## C4Zr5 in R-3m, no. 166
DFT (PBEsol) results
frequency of the lowest Γ-point optical mode (negative values denote imaginary frequencies): 71.44 cm-1

## AgAl3Cu in P-3m1, no. 164
EAM (force field) results
frequency of the lowest Γ-point optical mode (negative values denote imaginary frequencies): -25.92 cm-1

## Ba3LaMg4 in P4/mmm, no. 123
PET-OMAD-S (machine-learned potential) results
frequency of the lowest Γ-point optical mode (negative values denote imaginary frequencies): 39.49 cm-1

## Ca2Y2Au3 in R-3m
PET-MAD-S 1.6 (machine-learned potential) results
frequency of the lowest Γ-point optical mode (negative values denote imaginary frequencies): 53.04 cm-1

## AlInS2 in Ima2, no. 46
PET-MAD-S 1.6 (machine-learned potential) results
frequency of the lowest Γ-point optical mode (negative values denote imaginary frequencies): 35.21 cm-1

## MgAu2Bi in P4/mmm
DFT (PBEsol) results
frequency of the lowest Γ-point optical mode (negative values denote imaginary frequencies): 24.36 cm-1

## Ru2PtAl3 in Cmmm
PET-OMat-S (machine-learned potential) results
frequency of the lowest Γ-point optical mode (negative values denote imaginary frequencies): 105.9 cm-1

## In2Ga2N3As in Cm
DFT (PBEsol) results
frequency of the lowest Γ-point optical mode (negative values denote imaginary frequencies): 47.80 cm-1

## MgNaO2Rb in C2/c, no. 15
SevenNet-l3i5 (machine-learned potential) results
frequency of the lowest Γ-point optical mode (negative values denote imaginary frequencies): 56.96 cm-1

## Nb2MoNi in P4/mmm
DFT (PBEsol) results
frequency of the lowest Γ-point optical mode (negative values denote imaginary frequencies): 123.9 cm-1

## Pd2Sn2Y in P4/nmm, no. 129
PET-OMat-S (machine-learned potential) results
frequency of the lowest Γ-point optical mode (negative values denote imaginary frequencies): 30.37 cm-1

## Al2MoW in P4mm, no. 99
PET-OMAD-S (machine-learned potential) results
frequency of the lowest Γ-point optical mode (negative values denote imaginary frequencies): 164.8 cm-1

## Ta2WMoC4 in P3m1
DFT (PBEsol) results
frequency of the lowest Γ-point optical mode (negative values denote imaginary frequencies): 94.95 cm-1

## Cu2HgGeS2Te2 in Fmm2
MACE-MPA-0 (machine-learned potential) results
frequency of the lowest Γ-point optical mode (negative values denote imaginary frequencies): 26.11 cm-1

## In3Se4 in C2/m, no. 12
DFT (PBEsol) results
frequency of the lowest Γ-point optical mode (negative values denote imaginary frequencies): 50.09 cm-1

## Mo5S7SeTe2 in Cm
SevenNet-l3i5+D3(BJ) (machine-learned potential) results
frequency of the lowest Γ-point optical mode (negative values denote imaginary frequencies): 41.44 cm-1